Computed values

We ran r2SCAN+U shifted to the HSE06 gap on CrO₃V (P1, #1) and found that its calculated E_onset − Eg is 0.01 eV, its direct absorption onset at α = 10 μm⁻¹ is 2.85 eV, its optical absorption coefficient for vertical transitions at a wavelength of 589 nm is 0.00 per μm and its ideal solar cell efficiency for a 0.5 μm thick absorber with direct absorption only is 12.5 %.
When C₆H₅BrN₂ (P2₁/c, #14) is calculated with r2SCAN+rVV10 shifted to the HSE06 gap, the calculated E_onset − Eg is 0.05 eV, the direct absorption onset at α = 10 μm⁻¹ is 2.99 eV, the optical absorption coefficient for vertical transitions at a wavelength of 589 nm is 0.00 per μm and the ideal solar cell efficiency for a 0.5 μm thick absorber with direct absorption only is 7.9 %.
We ran r2SCAN shifted to the HSE06 gap on BaPrS₆Sn₂ (Pmc2₁, #26) (remark: 4f levels left out) and found that its calculated E_onset − Eg is 0.73 eV, its direct absorption onset at α = 10 μm⁻¹ is 2.96 eV, its optical absorption coefficient for vertical transitions at a wavelength of 589 nm is 3.2 per μm and its ideal solar cell efficiency for a 0.5 μm thick absorber with direct absorption only is 17.1 %.
We ran r2SCAN+U shifted to the HSE06 gap on Ca12Co7FeO24 (P2) and found that its calculated E_onset − Eg is 0.18 eV, its direct absorption onset at α = 10 μm⁻¹ is 3.41 eV, its optical absorption coefficient for vertical transitions at a wavelength of 589 nm is 0.00 per μm and its ideal solar cell efficiency for a 0.5 μm thick absorber with direct absorption only is 7.4 %.
When C₁₃H₉AuCl₃N (P1̄, #2) is calculated with r2SCAN+rVV10 shifted to the HSE06 gap, the calculated E_onset − Eg is 0.80 eV, the direct absorption onset at α = 10 μm⁻¹ is 2.94 eV, the optical absorption coefficient for vertical transitions at a wavelength of 589 nm is 0.00 per μm and the ideal solar cell efficiency for a 0.5 μm thick absorber with direct absorption only is 8.4 %.
When PuS₆Sc₂Tl₃ (C2/m, #12) is calculated with r2SCAN shifted to the HSE06 gap, the calculated E_onset − Eg is 0.57 eV, the direct absorption onset at α = 10 μm⁻¹ is 2.74 eV, the optical absorption coefficient for vertical transitions at a wavelength of 589 nm is 0.18 per μm and the ideal solar cell efficiency for a 0.5 μm thick absorber with direct absorption only is 14.7 %.
We ran r2SCAN shifted to the HSE06 gap on CuScSe₂SnTe (Cmcm, #63) and found that its calculated E_onset − Eg is 1.18 eV, its direct absorption onset at α = 10 μm⁻¹ is 1.96 eV, its optical absorption coefficient for vertical transitions at a wavelength of 589 nm is 23 per μm and its ideal solar cell efficiency for a 0.5 μm thick absorber with direct absorption only is 4.0 %.
We ran r2SCAN shifted to the HSE06 gap on Cu₃O₆V (Cmc2₁, #36) and found that its calculated E_onset − Eg is 0.25 eV, its direct absorption onset at α = 10 μm⁻¹ is 2.59 eV, its optical absorption coefficient for vertical transitions at a wavelength of 589 nm is 0.00 per μm and its ideal solar cell efficiency for a 0.5 μm thick absorber with direct absorption only is 11.6 %.
When BiF₄ (I4/mmm, #139) is calculated with r2SCAN+rVV10 shifted to the HSE06 gap, the calculated E_onset − Eg is 0.44 eV, the direct absorption onset at α = 10 μm⁻¹ is 2.83 eV, the optical absorption coefficient for vertical transitions at a wavelength of 589 nm is 0.00 per μm and the ideal solar cell efficiency for a 0.5 μm thick absorber with direct absorption only is 5.8 %.
When Ba₂InSe₅Tb (Cmc2₁, #36) is calculated with r2SCAN+rVV10 shifted to the HSE06 gap (remark: 4f levels left out), the calculated E_onset − Eg is 0.14 eV, the direct absorption onset at α = 10 μm⁻¹ is 3.40 eV, the optical absorption coefficient for vertical transitions at a wavelength of 589 nm is 0.51 per μm and the ideal solar cell efficiency for a 0.5 μm thick absorber with direct absorption only is 18.3 %.
When S₄Se₂Ta₂V (Cm, #8) is calculated with r2SCAN+rVV10 shifted to the HSE06 gap, the calculated E_onset − Eg is 0.01 eV, the direct absorption onset at α = 10 μm⁻¹ is 1.06 eV, the optical absorption coefficient for vertical transitions at a wavelength of 589 nm is 15 per μm and the ideal solar cell efficiency for a 0.5 μm thick absorber with direct absorption only is 31.3 %.
We ran r2SCAN shifted to the HSE06 gap on MnPdS₄ (Imma, #74) and found that its calculated E_onset − Eg is 0.58 eV, its direct absorption onset at α = 10 μm⁻¹ is 1.40 eV, its optical absorption coefficient for vertical transitions at a wavelength of 589 nm is 52 per μm and its ideal solar cell efficiency for a 0.5 μm thick absorber with direct absorption only is 12.7 %.
We ran r2SCAN shifted to the HSE06 gap on K2Zn3SiAs4 (C222) and found that its calculated E_onset − Eg is 0.65 eV, its direct absorption onset at α = 10 μm⁻¹ is 2.63 eV, its optical absorption coefficient for vertical transitions at a wavelength of 589 nm is 2.0 per μm and its ideal solar cell efficiency for a 0.5 μm thick absorber with direct absorption only is 17.6 %.
When Cl₆NiPd (P3̄1c, #163) is calculated with r2SCAN+U+rVV10 shifted to the HSE06 gap, the calculated E_onset − Eg is 0.11 eV, the direct absorption onset at α = 10 μm⁻¹ is 2.73 eV, the optical absorption coefficient for vertical transitions at a wavelength of 589 nm is 0.00 per μm and the ideal solar cell efficiency for a 0.5 μm thick absorber with direct absorption only is 11.5 %.
We ran r2SCAN+rVV10 shifted to the HSE06 gap on C₉H₈BrNO₂ (P1̄, #2) and found that its calculated E_onset − Eg is 0.09 eV, its direct absorption onset at α = 10 μm⁻¹ is 2.85 eV, its optical absorption coefficient for vertical transitions at a wavelength of 589 nm is 0.00 per μm and its ideal solar cell efficiency for a 0.5 μm thick absorber with direct absorption only is 7.1 %.
We ran r2SCAN shifted to the HSE06 gap on F₆NbSr (C2, #5) and found that its calculated E_onset − Eg is 0.02 eV, its direct absorption onset at α = 10 μm⁻¹ is 8.24 eV, its optical absorption coefficient for vertical transitions at a wavelength of 589 nm is 0.00 per μm and its ideal solar cell efficiency for a 0.5 μm thick absorber with direct absorption only is 2.6 %.
When Li3Co3CrO8 (C2/m) is calculated with r2SCAN+U shifted to the HSE06 gap, the calculated E_onset − Eg is 0.01 eV, the direct absorption onset at α = 10 μm⁻¹ is 1.95 eV, the optical absorption coefficient for vertical transitions at a wavelength of 589 nm is 20 per μm and the ideal solar cell efficiency for a 0.5 μm thick absorber with direct absorption only is 25.9 %.
When wurtz-stannite Ag₂CdS₄Sn is calculated with r2SCAN+rVV10 shifted to the HSE06 gap, the calculated E_onset − Eg is 0.12 eV, the direct absorption onset at α = 10 μm⁻¹ is 2.81 eV, the optical absorption coefficient for vertical transitions at a wavelength of 589 nm is 5.8 per μm and the ideal solar cell efficiency for a 0.5 μm thick absorber with direct absorption only is 29.4 %.
When K₂O₁₂P₄Yb (I4̄, #82) is calculated with r2SCAN shifted to the HSE06 gap, the calculated E_onset − Eg is 0.00 eV, the direct absorption onset at α = 10 μm⁻¹ is 4.65 eV, the optical absorption coefficient for vertical transitions at a wavelength of 589 nm is 0.00 per μm and the ideal solar cell efficiency for a 0.5 μm thick absorber with direct absorption only is 11.0 %.
We ran r2SCAN+rVV10 shifted to the HSE06 gap on Fr₂RbTaTe₄ (I4̄2m, #121) and found that its calculated E_onset − Eg is 0.02 eV, its direct absorption onset at α = 10 μm⁻¹ is 2.58 eV, its optical absorption coefficient for vertical transitions at a wavelength of 589 nm is 0.00 per μm and its ideal solar cell efficiency for a 0.5 μm thick absorber with direct absorption only is 19.3 %.
We ran r2SCAN+rVV10 shifted to the HSE06 gap on Cs3YNp2Se6 (C2/m) and found that its calculated E_onset − Eg is 0.27 eV, its direct absorption onset at α = 10 μm⁻¹ is 2.30 eV, its optical absorption coefficient for vertical transitions at a wavelength of 589 nm is 5.9 per μm and its ideal solar cell efficiency for a 0.5 μm thick absorber with direct absorption only is 21.7 %.
When Ga₂P₂Sr (P6₃/mmc, #194) is calculated with r2SCAN shifted to the HSE06 gap, the calculated E_onset − Eg is 0.79 eV, the direct absorption onset at α = 10 μm⁻¹ is 2.56 eV, the optical absorption coefficient for vertical transitions at a wavelength of 589 nm is 3.2 per μm and the ideal solar cell efficiency for a 0.5 μm thick absorber with direct absorption only is 10.7 %.
When Na3Nd2HoSe6 (C2/m) is calculated with r2SCAN+rVV10 shifted to the HSE06 gap (remark: 4f levels left out), the calculated E_onset − Eg is 0.81 eV, the direct absorption onset at α = 10 μm⁻¹ is 3.44 eV, the optical absorption coefficient for vertical transitions at a wavelength of 589 nm is 0.00 per μm and the ideal solar cell efficiency for a 0.5 μm thick absorber with direct absorption only is 1.6 %.
We ran r2SCAN+rVV10 shifted to the HSE06 gap on K₂Sc₂Se₆Sn (C2/m, #12) and found that its calculated E_onset − Eg is 0.39 eV, its direct absorption onset at α = 10 μm⁻¹ is 2.16 eV, its optical absorption coefficient for vertical transitions at a wavelength of 589 nm is 9.1 per μm and its ideal solar cell efficiency for a 0.5 μm thick absorber with direct absorption only is 19.6 %.